hydroxylated α-Al2O3(0001) surface with 15.3 bridging OH groups per nm², Al atom (in a molecule with no bond to the surface; bonded to 3 C) of intact adsorbed Al2Me6, coverage 0.73 per nm² by r2SCAN ΔSCF on r2SCAN+rVV10 geometries (remark: its lab check passed, but had no case like this; partly dissociated, with a bond stretched by over 18%) -> core-level Al 2p3/2 binding-energy shift (relative to the substrate's own line) -0.68 eV, initial-state part of the Al 2p3/2 shift (relative to the substrate's own line) -0.72 eV, final-state (screening) part of the Al 2p3/2 shift (relative to the substrate's own line) 0.04 eV
decomposition of surface-bound Rh(cyclo-C(CH2)CHCHCHCH) to adsorbed Rh and adsorbed cyclo-C(CH2)CHCHCHCH on rhodium (100) by rev-vdW-DF2 -> Rh-C distance in the transition state (breaking bond) 2.42 Å, magnitude of the transition state's imaginary frequency (rigid slab) 40 cm-1, net Bader charge on the adsorbate in the transition state -0.26 e, zero-point correction to the forward barrier -0.02 eV
entrance-channel complex of the gas-phase Hf(C2H5)Cl3 + Zn(C2H5)2 → Hf(C2H5)2Cl2 + Zn(C2H5)Cl exchange reaction, singlet by ωB97X-D3(BJ) -> Hf-Cl distance (bond that the reaction breaks) 2.39 Å, Hf-Cl Mayer bond order (bond that the reaction breaks) 0.95, Zn-C distance (bond that the reaction breaks) 2.03 Å, Zn-C Mayer bond order (bond that the reaction breaks) 0.73, Hf-C distance (bond that the reaction forms) 2.59 Å, Hf-C Mayer bond order (bond that the reaction forms) 0.30
clean (110) surface of InAs, reaction Sb2(g) → Sb2* (adsorption of a growth species), 1.57 nm² cell by r2SCAN+rVV10 (remark: not checked against measurements) -> adsorption energy (negative if bound) -1.76 eV
reaction Rh(CH2CHCH2)(CO)2* → Rh(CO)2* + CH2CHCH2* on Si-terminated MnP-type RhSi(011) (axes b < a < c) precovered with 7.6 I per nm², 1.58 nm² cell by harmonic transition-state theory on r2SCAN+rVV10//rev-vdW-DF2 (remark: the same calculation in rev-vdW-DF2 missed its lab check on clean surfaces' barriers; the surface itself rearranges; the layer rearranges into a higher form than its reference, and a lower one may exist; only an estimate, as no saddle converged; may be too fast, as any rise to the separated fragments isn't counted) -> log10 of the reaction probability per collision from the gas (300 °C, if the layer doesn't block it) -25.8
zinc-blende GaP (space group F-43m), interstitial H, charge +1, C3v symmetry by HSE06 at r2SCAN's lattice -> bond length H-P (at the defect, 64-site cell, one k-point) 1.412 Å
the fcc Cu(111) / 1 atomic plane of rock-salt TiN(001) / fcc Cu(111) junction, listed from the bottom up, matched at 5:3:5 surface cells, strained by up to 2.3%, each crystal's close-packed rows turned from the last one's by 14° then 14°, the two leads aligned by RPBE (remark: the same calculation in r2SCAN missed its lab check; an idealized interface) -> work of adhesion (between the lower Cu and the TiN) 1.10 J/m²
β-Si3N4 (space group P63/m), Ge on Si's site next to Mg on Si's site, charge -1, spin 1/2, about Cs symmetry, nucleus: Ge with 4 N at 1.81 to 1.82 Å, part of the defect, 1.82 Å from the atom with the most spin by PBEsol on HSE06 geometries (remark: the isotropic part lacks core polarization) -> isotropic ⁷³Ge hyperfine coupling a 11.7 MHz, axial ⁷³Ge hyperfine coupling b (A∥ = a + 2b) 0.39 MHz